Simulation summary

When the Y_Zr-C_O associate in HfZrO₄ (space group Pc) (polar orthorhombic phase, Hf and Zr in alternate (001) planes, charge -1, on the O site with 2 Hf at 2.13 to 2.25 Å and 2 Zr at 2.13 to 2.26 Å, atom: C with 1 O at 1.59 Å, 2 Hf at 2.11 to 2.32 Å, 1 Zr at 2.12 Å and 1 Y at 2.45 Å, part of the defect) is calculated with r2SCAN ΔSCF (remark: such values missed their lab check), the core-level C 1s binding-energy shift (relative to C on O's site at charge -2) is 2.55 eV, the initial-state part of the C 1s shift (relative to C on O's site at charge -2) is 2.23 eV and the final-state (screening) part of the C 1s shift (relative to C on O's site at charge -2) is 0.32 eV.
When a C atom (bonded to 2 H at 1.08 to 1.10 Å and 2 Si at 1.96 to 1.99 Å; bonded to the added H; 0.7 Å into the amorphous SiO2 from the interface at the Si face (0001) of 4H-SiC) at interstitial H (charge +1; 1.1 Å into the amorphous SiO2 from the interface at the Si face (0001) of 4H-SiC) in a stack of nitrided SiO₂ on the (0001) and (000-1) faces of 4H-SiC is calculated with PBEsol ΔSCF on HSE06 geometries (remark: atoms' shifts narrowly missed their lab check; one small model of the interface; includes this model's interface dipole), the core-level C 1s binding-energy shift (relative to the mean line inside the 4H-SiC without the defect) is 0.79 eV, the initial-state part of the C 1s shift (relative to the mean line inside the 4H-SiC without the defect) is 0.51 eV and the final-state (screening) part of the C 1s shift (relative to the mean line inside the 4H-SiC without the defect) is 0.28 eV.
When a C atom (bonded to 2 H and 2 C; C-C 1.52 Å) of intact adsorbed BuSH on adsorbate-free W(110) (coverage 0.88 per nm²) is calculated with PBEsol ΔSCF on r2SCAN+rVV10 geometries (remark: not checked against measurements; at best metastable, as a reacted form is lower; the hole is probably overscreened in this small cell; a charge-transfer final state, so the main line may lie higher), the core-level C 1s binding-energy shift (relative to C bonded to 2 H and 2 C in gaseous BuSH, 1.52 and 1.53 Å from its heavy neighbours, after adding the adsorbate-free surface's work function) is -0.81 eV.
When a C atom (in a molecule with no bond to the surface; bonded to H, C and N; 0.2 Å above the adsorbate-free surface's top heavy atom) of intact adsorbed imidazole on α-cristobalite SiO2(101) with 2.4 OSiMe3 and 2.4 OH per nm² (coverage 0.61 per nm²) is calculated with PBEsol ΔSCF on r2SCAN+rVV10 geometries (remark: not checked against measurements; one of several forms of this termination), the core-level C 1s binding-energy shift (relative to C bonded to H, C and N in gaseous imidazole, 1.37 and 1.37 Å from its heavy neighbours) is -0.49 eV.
We ran PBEsol ΔSCF on r2SCAN+rVV10 geometries on a C atom (bonded to 3 H and C; one of 2 alike) of intact adsorbed acetylacetone (enol) on pristine AlN(101̄0) (coverage 1.08 per nm²) (remark: not checked against measurements; at best metastable, as a reacted form is lower) and found that its core-level C 1s binding-energy shift (relative to C bonded to 3 H and C in gaseous Hacac, a mean over 2 such atoms) is -1.00 eV.
When a C atom (in C2H5O; bonded to 3 H and C) of reacted EtOH (split into C2H5O (on Y) and H (on O)) on bare (111) surface of cubic bixbyite Y₂O₃ (coverage 0.52 per nm²) is calculated with r2SCAN ΔSCF on r2SCAN+rVV10 geometries (remark: not checked against measurements; other products may be lower), the core-level C 1s binding-energy shift (relative to C bonded to 3 H and C in gaseous EtOH) is -0.54 eV, the initial-state part of the C 1s shift (relative to C bonded to 3 H and C in gaseous EtOH) is 0.86 eV and the final-state (screening) part of the C 1s shift (relative to C bonded to 3 H and C in gaseous EtOH) is -1.40 eV.
When a C atom (bonded to 3 H and In) of intact adsorbed InMe3 on clean, distorted cubic TaN(100) surface (coverage 0.65 per nm²) is calculated with PBEsol ΔSCF on r2SCAN+rVV10 geometries (remark: not checked against measurements; the thin slab distorts; the surface is metastable, as it has a lower form; the slab is probably too thin, so it may be 0.4 eV off; at best metastable, as a reacted form is lower), the core-level C 1s binding-energy shift (relative to C bonded to 3 H and In in gaseous InMe3, after adding the adsorbate-free surface's work function) is -1.62 eV.
We ran HSE06 ΔSCF on r2SCAN+rVV10 geometries on a C atom (in C6H18HfN3; bonded to 3 H and N; one of 2 alike) of the adsorbed product of the step N-Hf(NEtMe)3* + NH3 → N-Hf(NH2)(NEtMe)2* + HNEtMe (earlier: Hf(NEtMe)4 binds at N-H and loses NEtMe as HNEtMe) on β-Si₃N₄ (0001) with surface densities of 6.0 nm⁻² for NH₂ and 6.0 nm⁻² for NH (coverage 0.67 per nm²) (remark: not checked against measurements; the product may have lower forms) and found that its core-level C 1s binding-energy shift (relative to C bonded to 3 H and N in gaseous Hf(NEtMe)4, a mean over 4 such atoms) is -1.62 eV.
When a C atom (in C9H21O3Ti; bonded to H, O and 2 C; C-O 1.44 Å, C-C 1.51 to 1.52 Å; one of 2 alike) of the adsorbed product of the step O-H* + Ti(OiPr)4 → O-Ti(OiPr)3* + iPrOH on hydroxylated β-Ga₂O₃(010) (5.8 terminal OH/nm², 5.8 bridging OH/nm²) (coverage 0.73 per nm²) is calculated with HSE06 ΔSCF on r2SCAN+rVV10 geometries (remark: not checked against measurements; the product may have lower forms), the core-level C 1s binding-energy shift (relative to C bonded to H, O and 2 C in gaseous Ti(OiPr)4) is -0.54 eV.
When a C atom (in C4CoO4; bonded to O and Co; one of 2 alike) of reacted Co2(CO)8 (split into 2 × C4CoO4 (on Cu)) on adsorbate-free Cu(111) (coverage 1.14 per nm²) is calculated with PBEsol ΔSCF on r2SCAN+rVV10 geometries (remark: not checked against measurements; other products may be lower), the core-level C 1s binding-energy shift (relative to C bonded to O and Co in gaseous Co2(CO)8, a mean over 6 such atoms, after adding the adsorbate-free surface's work function) is -2.16 eV.
We ran PBEsol ΔSCF on r2SCAN+rVV10 geometries on a C atom (in C2H6N; bonded to 3 H and N; one of 2 alike) of reacted Ti(NMe2)4 (split into C6H18N3Ti (on O and Zn) and C2H6N (on Ga)) on bare amorphous InGaZnO4 (coverage 0.86 per nm²) (remark: not checked against measurements; one small patch, and a learned potential made the glass; other products may be lower) and found that its core-level C 1s binding-energy shift (relative to C bonded to 3 H and N in gaseous Ti(NMe2)4, a mean over 8 such atoms) is 0.14 eV.
We ran r2SCAN ΔSCF on r2SCAN+rVV10 geometries on a C atom (in C3H8N; bonded to 3 H and N) of reacted Hf(NEtMe)4 (split into C9H24HfN3 (on Mo and O) and C3H8N (on Mo)) on O-covered Mo(110) (0.50 ML, threefold sites, 2×1) (coverage 0.55 per nm²) (remark: not checked against measurements; other products may be lower) and found that its core-level C 1s binding-energy shift (relative to C bonded to 3 H and N in gaseous Hf(NEtMe)4, a mean over 4 such atoms, after adding the adsorbate-free surface's work function) is -0.63 eV, its initial-state part of the C 1s shift (relative to C bonded to 3 H and N in gaseous Hf(NEtMe)4, a mean over 4 such atoms, after adding the adsorbate-free surface's work function) is 1.60 eV and its final-state (screening) part of the C 1s shift (relative to C bonded to 3 H and N in gaseous Hf(NEtMe)4, a mean over 4 such atoms, after adding the adsorbate-free surface's work function) is -2.23 eV.
We ran r2SCAN ΔSCF on r2SCAN+rVV10 geometries on a C atom (in C4H10AlO; bonded to 3 H and C; one of 2 alike) of the adsorbed product of the step O-H* + AlMe2(OiPr) → O-AlMe(OiPr)* + CH4 on amorphous HfO₂ with 6.7 OH groups/nm² (coverage 0.84 per nm²) (remark: not checked against measurements; one small patch, and a learned potential made the glass; the product may have lower forms) and found that its core-level C 1s binding-energy shift (relative to C bonded to 3 H and C in gaseous AlMe2(OiPr)) is -0.62 eV, its initial-state part of the C 1s shift (relative to C bonded to 3 H and C in gaseous AlMe2(OiPr)) is 0.28 eV and its final-state (screening) part of the C 1s shift (relative to C bonded to 3 H and C in gaseous AlMe2(OiPr)) is -0.90 eV.
When a C atom (in C4H13AlNO; bonded to 3 H and N; one of 2 alike) of the adsorbed product of the step O-AlH2(NEtMe2)* + H2O → O-AlH(OH)(NEtMe2)* + H2 (earlier: AlH3(NEtMe2) binds at O-H and loses H as H2) on hydroxyl-covered (0001) face of alpha-Al₂O₃ bearing 15.3 bridged OH groups per square nanometre (coverage 0.73 per nm²) is calculated with HSE06 ΔSCF on r2SCAN+rVV10 geometries (remark: not checked against measurements; the product may have lower forms), the core-level C 1s binding-energy shift (relative to C bonded to 3 H and N in gaseous AlH3(NEtMe2)) is -2.20 eV.
We ran RPBE ΔSCF on r2SCAN+rVV10 geometries on a C atom (bonded to 3 H and C; 2.7 Å above the adsorbate-free surface's top heavy atom) of intact adsorbed W(NtBu)2(NMe2)2 on bare C54-TiSi2(001) (coverage 0.64 per nm²) (remark: not checked against measurements; the thin slab distorts; the surface is metastable, as it has a lower form; partly dissociated, with a bond stretched by over 18%; a bond of the surface opens) and found that its core-level C 1s binding-energy shift (relative to C bonded to 3 H and C in gaseous W(NtBu)2(NMe2)2, after adding the adsorbate-free surface's work function) is -1.24 eV.
We ran r2SCAN ΔSCF on r2SCAN+rVV10 geometries on a C atom (in C3H9Si; bonded to 3 H and Si, and to Ta of the surface; one of 2 alike) of reacted SiHMe3 (split into C3H9Si (on Ta) and H (on Ta)) on adsorbate-free Ta(110) (coverage 0.81 per nm²) (remark: not checked against measurements; other products may be lower) and found that its core-level C 1s binding-energy shift (relative to C bonded to 3 H and Si in gaseous SiHMe3, after adding the adsorbate-free surface's work function) is -1.14 eV, its initial-state part of the C 1s shift (relative to C bonded to 3 H and Si in gaseous SiHMe3, after adding the adsorbate-free surface's work function) is 1.84 eV and its final-state (screening) part of the C 1s shift (relative to C bonded to 3 H and Si in gaseous SiHMe3, after adding the adsorbate-free surface's work function) is -2.98 eV.
When a C atom (in C5HF6O2; bonded to O and 2 C; one of 2 alike) of reacted hexafluoroacetylacetone (enol) (split into C5HF6O2 (on In) and H (on O)) on (111) facet of In₂O₃ in the bixbyite structure, hydroxylated to 3.4 bridging OH per nm² (coverage 0.56 per nm²) is calculated with HSE06 ΔSCF on r2SCAN+rVV10 geometries (remark: not checked against measurements; other products may be lower; less sure, as electrons probably drifted into a level that the hole pulls down), the core-level C 1s binding-energy shift (relative to C bonded to O and 2 C in gaseous Hhfac, a mean over 2 such atoms) is -2.44 eV.
We ran r2SCAN ΔSCF on r2SCAN+rVV10 geometries on a C atom (in CO; bonded to O, and to Co of the surface; one of 2 alike) of the adsorbed product of the step Co(C5H5)(CO)* → Co(C5H5)* + CO* (earlier: CoCp(CO)2 dissociates at its bond to CO) on bare Co(0001) (coverage 1.19 per nm²) (remark: not checked against measurements; the product may have lower forms) and found that its core-level C 1s binding-energy shift (relative to C bonded to O and Co in gaseous CoCp(CO)2, after adding the adsorbate-free surface's work function) is -2.05 eV, its initial-state part of the C 1s shift (relative to C bonded to O and Co in gaseous CoCp(CO)2, after adding the adsorbate-free surface's work function) is 0.74 eV and its final-state (screening) part of the C 1s shift (relative to C bonded to O and Co in gaseous CoCp(CO)2, after adding the adsorbate-free surface's work function) is -2.79 eV.
We ran HSE06 ΔSCF on r2SCAN+rVV10 geometries on a C atom (in C11H24HfN3; bonded to 3 H and N; one of 6 alike) of reacted HfCp(NMe2)3 (turned into C11H24HfN3 (with H from the slab, on O)) on hydroxylated monoclinic ZrO2(-111), with 4.5 bridging OH per nm² (coverage 0.75 per nm²) (remark: not checked against measurements; other products may be lower) and found that its core-level C 1s binding-energy shift (relative to C bonded to 3 H and N in gaseous HfCp(NMe2)3) is -0.70 eV.
When a C atom (in C4H12NSi; bonded to N and 3 C) of the adsorbed product of the step SiH2(NHtBu)2 → SiH2(NHtBu)* + NHtBu* on pristine TiN(100) (coverage 0.86 per nm²) is calculated with r2SCAN ΔSCF on r2SCAN+rVV10 geometries (remark: not checked against measurements; the program warned about the relaxation's electronic state; the product may have lower forms; the hole is probably overscreened in this small cell), the core-level C 1s binding-energy shift (relative to C bonded to N and 3 C in gaseous SiH2(NHtBu)2, after adding the adsorbate-free surface's work function) is -0.97 eV and the final-state (screening) part of the C 1s shift (relative to C bonded to N and 3 C in gaseous SiH2(NHtBu)2, after adding the adsorbate-free surface's work function) is -1.60 eV.
When a C atom (in C2H6N; bonded to 3 H and N; one of 2 alike) of the adsorbed product of the step Hf(NMe2)4 → Hf(NMe2)3* + NMe2* on bare GaN(10-10) (coverage 1.01 per nm²) is calculated with r2SCAN ΔSCF on r2SCAN+rVV10 geometries (remark: not checked against measurements; the product may have lower forms), the core-level C 1s binding-energy shift (relative to C bonded to 3 H and N in gaseous Hf(NMe2)4, a mean over 8 such atoms) is -0.57 eV, the initial-state part of the C 1s shift (relative to C bonded to 3 H and N in gaseous Hf(NMe2)4, a mean over 8 such atoms) is 0.84 eV and the final-state (screening) part of the C 1s shift (relative to C bonded to 3 H and N in gaseous Hf(NMe2)4, a mean over 8 such atoms) is -1.41 eV.
When a C atom (in C10H28N5Ta; bonded to N, and to 3 Ir of the surface) of reacted Ta(NMe2)5 (split into C10H28N5Ta (on Ir and O) and 2 × H (on Ir)) on Ir(111), with a quarter layer of O in fcc hollows (2×2) (coverage 0.98 per nm²) is calculated with r2SCAN ΔSCF on r2SCAN+rVV10 geometries (remark: not checked against measurements; other products may be lower), the core-level C 1s binding-energy shift (relative to C bonded to 3 H and N in gaseous Ta(NMe2)5, after adding the adsorbate-free surface's work function) is -0.26 eV.
When a C atom (in CH3Al; bonded to 3 H and Al) of the adsorbed product of the step AlMe2* → AlMe* + Me* (earlier: AlMe3 monomer dissociates at its bond to Me) on bare Rh(111) (coverage 1.01 per nm²) is calculated with PBEsol ΔSCF on r2SCAN+rVV10 geometries (remark: not checked against measurements; the product may have lower forms), the core-level C 1s binding-energy shift (relative to C bonded to 3 H and Al in gaseous AlMe3, after adding the adsorbate-free surface's work function) is -0.69 eV.
We ran r2SCAN ΔSCF on r2SCAN+rVV10 geometries on a C atom (in C7H20NSi, which has no bond to the surface; bonded to 3 H and Si; C-Si 1.87 Å) of reacted SiMe3(NEt2) (turned into C7H20NSi (with H from the slab, with no bond to the surface)) on anatase TiO₂(001) hydroxylated to 4.7 terminal OH groups/nm² (coverage 0.78 per nm²) (remark: not checked against measurements; the real surface's full reconstruction is left out; other products may be lower) and found that its core-level C 1s binding-energy shift (relative to C bonded to 3 H and Si in gaseous SiMe3(NEt2)) is 1.39 eV, its initial-state part of the C 1s shift (relative to C bonded to 3 H and Si in gaseous SiMe3(NEt2)) is 2.15 eV and its final-state (screening) part of the C 1s shift (relative to C bonded to 3 H and Si in gaseous SiMe3(NEt2)) is -0.76 eV.